| Formula | Symmetry | Case | Method | Computed largest eigenvalue gap in the neighborhood of the Fermi level [eV] | Computed HOMO-LUMO energy gap ΔE_HL [eV] | expt. |
|---|---|---|---|---|---|---|
| YSc3In2N6 | P-3m1 | - | HSE06 | 1.967 | 1.967 | - |
| KTaO3 | Pm-3m | neutral H interstitial, 40-atom cell | TASK | 3.199 | 0.000 | KTaO3 (Pm-3m): band gap 3.5 eV (n-type) |